DFT results

monoclinic ordered W<sub>0.75</sub>Mo<sub>0.25</sub>S<sub>0.25</sub>Te<sub>1.75</sub> (#6), ultrathin sheet, layer number N = 1 by PBE+D3(BJ) => E<sub>f</sub> -0.12 eV atom⁻¹
monoclinic VTiTe<sub>4</sub> (#10), ultrathin sheet, layer number N = 1 by rVV10 => E<sub>f</sub> -0.33 eV atom⁻¹
cubic Al<sub>4</sub>NiCu<sub>3</sub> (#229) by LDA (remark: doubtful: it includes the strain energy of another functional's geometry) => E<sub>f</sub> -0.31 eV atom⁻¹
Hf3Ni2Si3 (Cmcm) by SevenNet-l3i5 (machine-learned potential) => E<sub>f</sub> -0.89 eV atom⁻¹
tetragonal Cd<sub>3</sub>SeTe<sub>2</sub> (#119) by PBEsol => E<sub>f</sub> -0.43 eV atom⁻¹
tetragonal Pt<sub>3</sub>W (#139) by r2SCAN => E<sub>f</sub> -0.25 eV atom⁻¹
rhombohedral SnHf<sub>3</sub>Y<sub>4</sub>O<sub>14</sub> (#166) by r2SCAN => E<sub>f</sub> -3.68 eV atom⁻¹
In2Ga2AlSb5 (C2221) by r2SCAN => E<sub>f</sub> -0.22 eV atom⁻¹
WTiSe4 (Pmma) by PBE+rVV10L (remark: doubtful: it includes the strain energy of another functional's geometry) => E<sub>f</sub> -0.71 eV atom⁻¹
monoclinic ordered In<sub>1.5</sub>Al<sub>0.5</sub>O<sub>3</sub> (#8) by r2SCAN+D4 => E<sub>f</sub> -2.10 eV atom⁻¹
trigonal CuAg (#156) by PBEsol => E<sub>f</sub> 0.10 eV atom⁻¹
tetragonal ordered Ta<sub>0.5</sub>Nb<sub>0.5</sub>PO<sub>5</sub> (#99) by MACE-MPA-0 (machine-learned potential) => E<sub>f</sub> -2.68 eV atom⁻¹